Simulation summary

strontium bromate (Cc) was studied in r2SCAN meta-GGA, where its density equals 3.97 g/cm³, its energy above competing phases equals 98 meV/atom and its cohesive energy equals 3.12 eV/atom.
RbRuC2O6 (R-3) was studied in r2SCANh, where its energy of formation equals -1.47 eV per atom.